wurtzite gallium(III) nitride, complex of substitutional Mg on the Ga site and substitutional Be on the Ga site (Mg_{Ga}–Be_{Ga}), charge -1, spin 1/2, about C1 symmetry, nucleus: Ga with 4 N at 1.94 to 1.96 Å, 3.43 Å from the atom with the most spin | HSE (remark: the isotropic part lacks core polarization) | ⁶⁹Ga isotropic hyperfine coupling -20.0 MHz | b(⁶⁹Ga) (axial hf term, A∥ = a + 2b) 0.58 MHz
amorphous Ga-Zn-O with Ga:Zn = 2:1, Zn atom (bonded to 4 O at 1.89 to 2.03 Å), quenched structure 5, no defects | r2SCAN with semicore states (remark: such values missed their lab check; a learned potential made the glass) | nuclear quadrupole coupling constant C_Q of ⁶⁷Zn -22.8 MHz
the reaction Sc(Me-amd)Cp2* → Sc(CH3NC(CH3)NCH2)Cp2* + H* on Al/Sc-terminated Al3Sc(111) precovered with 10.3 Sc per nm², 2.03 nm² cell, Me-amd: N,N'-dimethylacetamidinate | rev-vdW-DF2 (remark: this method missed its lab check on clean surfaces' barriers; further bonds break past the saddle) | energy of the activated complex relative to the reactant in the gas phase -4.02 eV
cuprite (copper(I) oxide), complex of an O-site vacancy and substitutional Mg on the Cu site (V_{O}–Mg_{Cu}), defect charge of -1 | r²SCAN (remark: such values missed their lab check) | initial-state ΔBE(O 1s) vs. defect-free crystal (single atom at r = 1.2 Å from defect center) -2.73 eV | initial-state ΔBE(O 1s) vs. defect-free crystal (single atom at r = 2.4 Å from defect center) -0.97 eV | initial-state ΔBE(O 1s) vs. defect-free crystal (single atom at r = 2.8 Å from defect center) -0.80 eV | initial-state ΔBE(O 1s) vs. defect-free crystal (single atom at r = 3.5 Å from defect center) -1.13 eV | initial-state ΔBE(O 1s) vs. defect-free crystal (single atom at r = 3.9 Å from defect center) -0.84 eV